| crystal | space group | case | functional | remark | result |
|---|---|---|---|---|---|
| zincblende GaAs | F-43m | W_Ga center, charge 0, spin 1/2, about D2d symmetry, nucleus: As with 4 Ga at 2.45 to 2.46 Å, 4.71 Å from the atom with the most spin, mean of 8 alike | PBEsol on HSE06 geometries | the ground state is unsure | quadrupole coupling eQVzz/h of ⁷⁵As -2.99 MHz; net spin on the atom (in its Voronoi cell) 0.004 electrons |
| a-In–Ga–Zn–O with cation ratio In:Ga:Zn = 1:4:1 | - | O atom (bonded to 1 In, 2 Ga and 1 Zn; 3.23 Å from the defect) at an O vacancy holding one H (charge +1; as H on metal; the missing O was bonded to 3 Ga; nearest metals Ga at 1.7 Å, Ga at 1.9 Å, Ga at 2.4 Å, Ga at 3.6 Å and Ga at 3.8 Å) | r2SCAN | not checked against measurements; a learned potential made the glass; without the cell's charged background, about 0.2 eV higher per unit of positive charge; with the core hole its sign may differ | initial-state O 1s binding-energy shift (relative to its element's mean in the defect-free film) 0.11 eV; initial-state O 1s binding-energy shift (relative to the same atom without the defect) 0.14 eV |
| SiH3Cl* dissociation into SiH2Cl* and H* on the Si-terminated (112) surface of tetragonal MoSi2 with 6.5 preadsorbed Br atoms per nm² | - | surface cell area 1.24 nm² | RPBE//rev-vdW-DF2 | the surface itself rearranges; the layer has a lower arrangement that the search missed; the barrier may be too high, as the path starts above the reactants' lowest state; the layer rearranges into a higher form than its reference, and a lower one may exist; the reactant is unbound in this method, so this means little | activation barrier from the adsorbed reactant 1.68 eV |
| P63mc AlN containing 1.3×10²¹ cm⁻³ of B_Al substitutional defects (2.78% of Al sites) | - | periodically repeated neutral dopants, lattice constants fixed at the undoped r2SCAN values, no SOC | TASK on r²SCAN geometries | not checked against measurements | dopant scattering potential for electrons (rms matrix element times cell volume, between states 0.63 Å⁻¹ apart and 0.80 eV from the band edge) 44 eV Å³ |
| amorphous SiO2 surface bearing 4.1 OH groups per nm² | - | reaction O-H* + O-Ni(iPr-amd)* → (O)2Ni* + HiPr-amd (later ligand exchange; following O-H* + Ni(iPr-amd)2 → O-Ni(iPr-amd)* + HiPr-amd; the grafted Ni is bonded to one O of the surface; iPr-amd = N,N'-diisopropylacetamidinato), 1.45 nm² surface cell | ωB97M-V//r²SCAN+rVV10 | r2SCAN+rVV10 missed its lab check on barriers; may be largely strain; one patch of a glass that a learned potential made | activation barrier 0.19 eV; reverse barrier (from the adsorbed products) 0.73 eV; overall barrier (largest rise from any state to a later one, desorption included) 2.67 eV |
| SiH2(NEt2)2 adsorbed on 4H-SiC(0001), with one H on each top Si atom | - | coverage 0.64 per nm², intact | ωB97M-V//r²SCAN+rVV10 | not checked against measurements | adsorption energy (negative if bound) -0.64 eV |
| gas-phase abstraction Sc(Me-amd)Cp2 + OH → Sc(CH3NC(CH2)NCH3)Cp2 + H2O | - | Me-amd: N,N'-dimethylacetamidinate | transition-state theory with Eckart tunneling on PW6B95-D3(BJ)//ωB97X-D3(BJ) | not checked against measurements | log10 of the rate constant in cm³ molecule⁻¹ s⁻¹ (100 °C, high-pressure limit) -12.6; log10 of the rate constant in cm³ molecule⁻¹ s⁻¹ (200 °C, high-pressure limit) -12.8; log10 of the rate constant in cm³ molecule⁻¹ s⁻¹ (300 °C, high-pressure limit) -12.9; log10 of the rate constant in cm³ molecule⁻¹ s⁻¹ (400 °C, high-pressure limit) -13.0 |
| Zr_Ga-doped α-Ga2O3 (R-3c) at 3.12% Ga-site occupancy (1.3×10^21 cm^-3) | - | periodically repeated neutral dopants, lattice constants fixed at the undoped r2SCAN values, no SOC | HSE06 on r²SCAN geometries | not checked against measurements | mean energy of the Zr d level in the conduction band (above the valence band edge) 6.73 eV; bottom of the Zr d level in the conduction band (above the valence band edge) 6.63 eV; top of the Zr d level in the conduction band (above the valence band edge) 6.85 eV; filling of the Zr d level in the conduction band 0.0 %; share on Zr of the Zr d level in the conduction band 62 % |